Calculated properties

With r²SCAN, we obtain for Y2Pd2Pt4B [I4/mmm] a DOS(E_F) (with SOC) of 0.45 per eV per atom. Calculations on SrPdSn2Ge [I4mm] with r²SCAN yield a DOS(E_F) (with SOC) of 0.30 per eV per atom.